| crystal | symmetry | theory | remark | heat of formation [eV per atom] |
|---|---|---|---|---|
| Y3FeAl5 | P-62m, no. 189 | GGA-PBEsol | not the ground state | -0.44 |